DFT results

DFT (PBEsol) run on K2HfCl4Br2 [I4/m], on the lattice of Rb2HfCl4Br2 finished: frequency of the lowest Γ-point optical mode (negative values denote imaginary frequencies) = 22.20 cm-1, average high-frequency dielectric constant = 2.991, long-wavelength refractive index n∞ averaged over polarisation directions = 1.730, birefringence n∥ − n⊥ relative to the optic axis = 0.047
DFT (PBEsol) run on In2AlBAs4 [Amm2], +2.25% biaxial strain in the (001) plane finished: mean atomic volume = 23 Å³/atom
HSE06 hybrid DFT run on ZnAuPd₂ [Cmmm] finished: mean atomic volume = 15 Å³/atom
r²SCAN+SOC run on IrZrBa [P4/nmm] finished: mean atomic volume = 28 Å³/atom